{"formula": "baddeleyite (ZrO2)", "case": "Si substitutional on Zr adjacent to the O vacancy, charge +1, spin 1/2, on the O site with 3 Zr at a mean 2.09 Å, about C1 symmetry, nucleus: Zr with 6 O at 2.04 to 2.35 Å, 3.82 Å from the atom with the most spin", "xc": "r2SCAN on HSE06 geometries", "remark": "hardly checked against measurements for such a metal; this charge is never the stable one; much of the isotropic part may be the PAW potential's error; the isotropic part is numerically unsure by about 3 MHz; the orbital term is left out, and may be large; the isotropic part lacks core polarization; in a test radical the isotropic part was over 25% off the all-electron value", "isotropic ⁹¹Zr hyperfine coupling a [MHz]": -117}